Simulation summary

MoF4 on Mo(110) by rev-vdW-DF2 → shortest Mo(adsorbate)–Mo(surface) bond length 2.59 angstrom, nearest surface Mo distance from adsorbate F 2.19 angstrom, Mo–F bond distance in the adsorbate 2.01 angstrom